Calculated properties

| crystal | space group | system | functional | remark | result |
|---|---|---|---|---|---|
| interstitial Mo in amorphous MgAl₂O₄ | - | total charge +3, sample mean over the set of cells | PBEsol on r²SCAN geometries | not checked against measurements; a learned potential made the glass | barrier to diffuse 10 Å from its lowest-energy site 3.20 eV |
| cubic molybdenum | #229 | decohesion at a (100) layer of platinum atoms substituting for molybdenum, 2.52 Pt atoms/nm² (1 per 4 primitive surface cells), charge-neutral supercell, cleaved between atomic layers 1.58 Å apart | DFT-r2SCAN | this method missed its lab check; r2SCAN probably overstates the clean faces' magnetism | change in relaxed cleavage energy per platinum atom (energy of segregation from the crystal to the cleaved surface, negative means embrittlement) -2.23 eV; relative change in relaxed cleavage energy compared with the pristine crystal -13.2 % |
| exchange reaction WH(CH₃)₅(g) + AlH₃(g) → WH₂(CH₃)₄(g) + AlH₂(CH₃)(g) | - | - | transition-state theory with Eckart tunneling on ωB97M-V//ωB97X-D3(BJ) | not checked against measurements; in ωB97M-V at 300 °C it's limited by collisions, so only an upper bound; overstated, as the saddle lies below the reactants; the pair may be trapped as a complex | decadic logarithm of the reaction rate constant in cm³ per molecule per second at 100 °C in the high-pressure limit -9.4; decadic logarithm of the reaction rate constant in cm³ per molecule per second at 200 °C in the high-pressure limit -9.3; decadic logarithm of the reaction rate constant in cm³ per molecule per second at 300 °C in the high-pressure limit -9.3; decadic logarithm of the reaction rate constant in cm³ per molecule per second at 400 °C in the high-pressure limit -9.2 |
| single N adatom on uncoated RuO₂(110) | - | - | rev-vdW-DF2 | the adatom is metastable, as it's lower once it enters or rearranges the surface | d_min(adatom–Ru) at the lowest-energy adsorption site 1.62 angstrom; height h at the preferred adsorption site, above the top atom of the clean surface 0.81 angstrom; Bader partial charge at the energetically preferred site -0.37 e; abs(ms) of the adatom from Hirshfeld partitioning, lowest-energy adsorption site 0.01 μB |
| chlorine-modified reconstructed m-HfO₂(001), with O replaced by 2 Cl (5.7 per 100 Å²) | - | recoil ejection of HfCl4 from the surface, outward-normal kick to the whole HfCl₄ group incl. shared ligands, 1 Hf-O and 2 Cl-Hf bonds to the surface, Hf 1.98 Å below the highest atom, 1.06 nm² cell, 0 K | RPBE on r²SCAN geometries | not checked against measurements | energy required to fully detach neutral HfCl₄ without re-optimisation of either fragment 2.40 eV |
| reaction Mo(C₆H₆)₂(g) + 2 SiH₃N(CH₃)₂(g) → MoSi₂(s) + 2 C₆H₆(g) + 2 CH₃NCH₂(g) + 4 H₂(g), per Mo(C₆H₆)₂ consumed | - | - | rev-vdW-DF2 | this method missed its lab check, putting depositions too far uphill | reaction energy from total electronic energies -0.31 eV; reaction Gibbs energy at 200 °C with all gaseous species at partial pressures of 1 bar -3.77 eV; reaction Gibbs energy at 300 °C with all gaseous species at partial pressures of 1 bar -4.39 eV; reaction Gibbs energy at 400 °C with all gaseous species at partial pressures of 1 bar -5.02 eV |
| Y/P co-substituted HfO₂ (monoclinic, P21/c) with cation fractions of 3.12% and 3.12%, respectively | - | zero stress, one Hf₃₀YPO₆₄ special quasirandom structure (SQS) | r²SCAN+rVV10 | not checked against measurements | B_VRH 213 GPa; shear modulus (Voigt–Reuss–Hill average) 86 GPa |
| gaseous MoF5(NCO) | - | name: pentafluoro(isocyanato)molybdenum | G0W0@ωB97X-D3(BJ)//ωB97X-D3(BJ) | not checked against measurements | EB of occupied level 7 (numbered from the HOMO, degenerate levels grouped) 17.8 eV; EB of occupied level 8 (numbered from the HOMO, degenerate levels grouped) 17.9 eV; EB of occupied level 9 (numbered from the HOMO, degenerate levels grouped) 18.1 eV; EB of occupied level 10 (numbered from the HOMO, degenerate levels grouped) 18.7 eV; EB of occupied level 11 (numbered from the HOMO, degenerate levels grouped) 19.0 eV; EB of occupied level 12 (numbered from the HOMO, degenerate levels grouped) 20.0 eV |
| amorphous InGaZnO_x (In/Ga/Zn molar ratio 2/1/3) | - | O atom (bonded to 1 In, 1 Ga and 2 Zn at 1.88 to 2.41 Å), melt-quench model no. 6, without defects | HSE06 on r²SCAN geometries | such values missed their lab check; a learned potential made the glass | NQCC C_Q for ¹⁷O -2.73 MHz |
| aqueous SiF₃-OSi(OH)₃ + HF₂⁻ reaction (Si–O cleavage, SiO₂ cluster model) | - | associative pathway, 4 additional explicit waters, etchant concentration 1 mol/L | ωB97M-V/SMD//B3LYP-D4 | this method missed its lab check | relative Gibbs energy of the pre-reactive complex (25 °C, separated reactants as zero) 6.3 kJ mol⁻¹; free-energy difference at 25 °C (first intermediate, an adduct, minus separated reactants) -36.0 kJ mol⁻¹; Gibbs energy change from the separated reactants to transition state 2 (formation of the Si–F bond accompanied by hydrogen transfer) at 25 °C -14.5 kJ mol⁻¹; G(INT2, adduct) − G(separated reactants) at 25 °C -35.6 kJ mol⁻¹; ΔG(separated reactants → adduct IM3) at 25 °C -52.2 kJ mol⁻¹; free energy of the Si–O bond-breaking transition state TS4 relative to the isolated reactants at 25 °C -33.1 kJ mol⁻¹ |
| surface reaction RuCl₂(CO)₃(ads) + Al(ads) → RuCl(CO)₃(ads) + AlCl(ads) on Al/Ru-terminated RuAl(110) | - | - | harmonic transition-state theory on RPBE//rev-vdW-DF2 | - | base-10 logarithm of the per-site forward rate constant in s⁻¹ at 200 °C and unit coverages 8.7; base-10 logarithm of the per-site forward rate constant in s⁻¹ at 300 °C and unit coverages 9.4; base-10 logarithm of the per-site forward rate constant in s⁻¹ at 400 °C and unit coverages 10.0; log10 kb (s⁻¹ per site, unit coverages) at 300 °C -1.3 |
| unsupported (001) nanosheet comprising 3 cationic layers of orthorhombic Pca21-ZrO₂ | - | polarized along c, with F⁻ adsorbates on the positive surface and fluorine substituted for oxygen on the negative, each at a coverage of 1 per 27 Å² | r²SCAN on r²SCAN+rVV10 geometries | not checked against measurements; the bare film is only metastable | ΔE per added surface charge pair vs. the bare slab (HF consumed, H₂O released, ΔE < 0 is favorable) -4.015 eV |
| amorphous InGaZnO_x (In/Ga/Zn molar ratio 4/2/3) | - | In atom (with a share of the trapped electrons; neighbours O at 2.08, 2.10, 2.11 and 2.20 Å; nearest metal In at 2.86 Å; 2.07 Å from the defect) at an O vacancy (charge 0; the missing O was bonded to 2 In and 1 Zn; nearest metals In at 1.8 Å, Zn at 2.0 Å, In at 2.1 Å, In at 3.5 Å and Ga at 3.5 Å) | DFT-r2SCAN | not checked against measurements; a learned potential made the glass; with the core hole its sign may differ | initial-state In 1s core-level binding energy shift relative to the In average in the defect-free film 0.24 eV; In 1s binding energy shift without final-state effects, relative to the same atom in the absence of the defect 0.43 eV |
| Ge(OH)₃–OGe(OH)₃ + H2O (aqueous Ge–O cleavage, GeO₂ cluster model) | - | model with 4 extra explicit waters, reacting associatively in pure water | r²SCAN-D4/SMD//B3LYP-D4 | this method missed its lab check | ΔG‡(25 °C, largest rise from reactants or any earlier minimum) 33.4 kJ mol⁻¹; common logarithm of the transition-state theory (TST) rate per bond per second in pure water at 25 °C 6.9 |
| the reaction SiH4* → SiH3* + H* on Si-terminated TaSi2(10-12) precovered with 17.7 Ta per nm² | - | 1.53 nm² cell | rev-vdW-DF2 | this method missed its lab check on clean surfaces' barriers; an adsorbed state may be short-lived; it may split as it lands; the layer has a lower arrangement that the search missed | activation barrier relative to the adsorbed reactant 0.08 eV |
| GaAs(110) (clean surface) | - | etch step COF2(g) → COF (on 1 As) + F (on 1 Ga) (COF2 breaking its C-F bond), 1.35 nm² surface cell | RPBE//r²SCAN+rVV10 | not checked against measurements; the path starts from an adduct; the saddle covers only a later part of the step; the saddle covers only part of the step | Ea,rev 0.79 eV |
| monoclinic HfO₂(001) sandwiched between Ti₃AlC(001) electrodes | - | Ti atom (bonded to 3 O at 2.17 to 2.39 Å, 2 Al at 2.59 to 3.01 Å and 1 Ti at 3.33 Å; 3.2 Å from the defect's centre; 1.0 Å outside the electrode's outer plane) at F on C's site (2.1 Å into the electrode from the electrode's outer plane) in a stack | DFT-r2SCAN | one small model of the interface; includes a wider rearrangement of the stack; the stack's own moments are left out | ground-state net Bader charge on the titanium atom 1.14 e |
| bare α-quartz SiO₂(0001) reconstructed with surface Si-O-Si bridges | - | band of the antisymmetric C-H stretch of CH3 bonded to N (the higher in wavenumber of 2 such; one mode per cell) at the reacting site after the step SiMe3(NMe2) → SiMe3* + NMe2*, cell area 1.4 nm² | rev-vdW-DF2 | such values missed their lab check in r2SCAN+rVV10; the product may have lower forms | harm. freq. 3049 cm^-1 |
| the reaction PtF6* + Si(CH3)3* → PtF5* + SiF(CH3)3* on Pt(111) | - | - | optB88-vdW//rev-vdW-DF2 | the same calculation in rev-vdW-DF2 missed its lab check; the saddle is only one stage's, and another may be higher; a lower minimum lies just before the saddle; DFT didn't follow the whole path | Ea relative to separately adsorbed reactants 0.52 eV |
| bare GaN(10-10) | - | Si atom (in C4H13N2Si; bonded to H and 2 N, and to N of the surface) of reacted SiH(NMe2)3 (split into C4H13N2Si (on Ga and N) and C2H6N (on Ga)), coverage 1.01 per nm² | HSE06 ΔSCF on r²SCAN+rVV10 geometries | not checked against measurements; other products may be lower | ΔBE(Si 2p3/2) relative to Si bonded to H and 3 N in gas-phase SiH(NMe2)3 0.32 eV |
| (0001)-oriented wurtzite Al₀.₆₇Sc₀.₃₃N between short-circuited titanium-terminated TiN(111) electrodes | - | 8 cation planes thick, ordered alloy with zigzag chains of the rarer cation, rock-salt TiN strained to fit the film, abrupt single-domain model, with Pt in place of the metal of the electrode's first plane at its top interface, polarized away from the top interface, planes counted from the interface that the polarization points away from | r²SCAN+rVV10 | not checked against measurements; the electrode is strained by up to 5.6%; an electrode reconstructed | layer-projected DOS at the Fermi energy, cation layer 7 0.011 per eV per cation; layer-projected DOS at the Fermi energy, cation layer 8 0.043 per eV per cation |
| C diffusion along the coincidence interface of Cu(111) with N-terminated wurtzite AlN(000-1) | - | matched at 13:9 surface cells, rotated by 13.9°, AlN strained by -2.2% and -2.2% | DFT-r2SCAN | this method missed its lab check; an idealized interface; the cell's two interfaces act on each other across the thin layer | activation energy for diffusion along [1̄01] (including any defect formation energy) 0.67 eV; activation energy for diffusion along [12̄1] (including any defect formation energy) 0.67 eV; change in diffusion activation energy from bulk to boundary (direction of lowest activation energy) -0.49 eV; activation energy in the easiest direction minus the bulk value, plus the segregation energy -1.07 eV |
| Al_Ga near the a-Al₂O₃/a-InGaZnO₄ interface | - | at a depth of 2.2 Å in amorphous InGaZnO₄ from interface 1, 5-fold coordinated by O | TASK | one site in one model; includes a wider rearrangement of the stack; involves a charge at which the stack's own anions bond to each other; the same calculation in HSE06 missed its lab check | effective correlation energy U_eff at charge state +1 -1.31 eV |
| O vacancy decorated with 2 H atoms in the interfacial region of orthorhombic Hf₀.₅Zr₀.₅O₂(100) on amorphous Al₂O₃ | - | 0.7 Å from interface 1 on the amorphous Al₂O₃ side | DFT-r2SCAN | one site in one model; one charge is only metastable; the passivant doesn't stay bonded at the defect; the same calculation in HSE06 missed its lab check | ε(+3/+2) − E_VBM (orthorhombic Hf₀.₅Zr₀.₅O₂) 0.23 eV |
| gaseous MoCl5(NCO) | - | name: pentachloro(isocyanato)molybdenum | binary-encounter-Bethe (BEB) theory on G0W0 levels//ωB97X-D3(BJ) | not checked against measurements | σ_max (total electron-impact ionization) 26.7 Å²; energy of the electron-impact ionisation cross-section maximum 72 eV |
| polar o-ZrO₂ co-doped on the cation sublattice with Sr (6.25%) and Nb (12.5%) | - | zero stress, single Zr₂₆Nb₄Sr₂O₆₄ SQS, homogeneous polarization switching via the tetragonal phase | HSE06 on r²SCAN+rVV10 geometries | not checked against measurements; the tetragonal structure is distorted | switching barrier Eb 24.7 meV per formula unit |
| Si/Ti-terminated Ti₅Si₃(0001) with one Ti atom 0.2 Å below the surface replaced by Ge | - | - | rev-vdW-DF2 | this method missed its lab check on pure metals; a whole plane shifted sideways, so it may depend on the slab's size | E_f(Ge_Ti) with respect to solid Ge and Ti 0.20 eV; ΔE_seg (this site minus the equivalent site at 5.1 Å depth) -2.08 eV |
| non-crystalline In-Ga oxide of metal composition In:Ga = 1:1 | - | Ga atom (bonded to 6 O; 2.93 Å from the defect) at interstitial H (charge -1; as H on metal; nearest metals Ga at 1.7 Å, In at 1.9 Å, Ga at 2.9 Å, Ga at 3.0 Å and In at 3.5 Å) | LAK on r²SCAN geometries | such values missed their lab check; a learned potential made the glass; usually not the lowest form at this charge | C_Q(⁷¹Ga) 15.1 MHz |
| amorphous Si₄₂C₁₀O₆₄ cell representing H-free SiOC with 9 at.% C | - | reaction Si-C + CH3OH → Si-OCH3 + H-C of one molecule with one Si-C bond, at a 1.93 Å scissile bond chosen as representative, where the attacked silicon has 2 O and 2 C ligands and the leaving carbon binds 4 Si, its other bonds at 109°, 113° and 117° to this one | transition-state theory on r²SCAN+rVV10 | not checked against measurements; the glass is a bond-switching model; other bonds change too; may be several orders of magnitude too high; no tunnelling or back reaction | log₁₀ k_eff (effective rate per bond in s⁻¹, equilibrium with 1 bar gas, 25 °C) -53.6 |
| bare α-Al2O3(0001) | - | surface Al atom (bonded to 3 O, and to F of the adsorbate; 0.4 Å above the adsorbate-free surface's top heavy atom) beside reacted SF4 (split into F3S (on O) and F (on Al)), coverage 0.73 per nm² | r²SCAN ΔSCF on r²SCAN+rVV10 geometries | its lab check passed, but had no case like this; other products may be lower | Al 2p3/2 binding energy shift relative to the substrate peak -0.67 eV; initial-state Al 2p3/2 chemical shift referenced to the substrate signal -1.24 eV; final-state term of ΔEB(Al 2p3/2) relative to the substrate peak 0.57 eV |
| adsorbed N₂O on the rhodium (111) surface already bearing 1.9 methylcyclopentadienyl groups per square nanometer | - | surface cell area 1.57 nm² | RPBE//rev-vdW-DF2 | the same calculation in rev-vdW-DF2 missed its lab check on clean surfaces; the clean surface's cell may differ in width | weakening of adsorption relative to the clean surface (positive if weaker) -0.07 eV |
| interstitial Si near the interface of HfO2/SiO2 on Si(001) | - | 1.7 Å into the amorphous SiO2 from interface 2, the first interface of SiO2 with HfO2, bonded to 2 O at charge +2, bonded to 3 O + 1 Si at charge 0 | HISS | one site in one model; includes a wider rearrangement of the stack; not converged with the cell's size; the same calculation in HSE06 missed its lab check | +2/+1 trap level above the silicon valence band edge 1.36 eV |